Crystal & Case & Method & Remark & Result \\
\hline
O-deficient site (V_O) with 2 H added, close to the a-HfO2/a-InGa3Zn2O8 interface & in the amorphous HfO2, 1.0 Å away from interface 1 & HSE06 & one site in one model; a metastable level; the passivant doesn't stay bonded at the defect; this method missed its lab check & +3/+2 trap level above the valence band edge of amorphous InGa3Zn2O8 0.85 eV \\
an O vacancy with added N near the interface of amorphous Al2O3 on amorphous InGa3Zn2O8 & 0.8 Å into the amorphous InGa3Zn2O8 from interface 2 & HSE06 & one site in one model; a metastable level; the glass itself may hold the carrier; this method missed its lab check & +1/0 trap level above the valence band edge of amorphous InGa3Zn2O8 2.39 eV; 0/-1 trap level above the valence band edge of amorphous InGa3Zn2O8 2.34 eV \\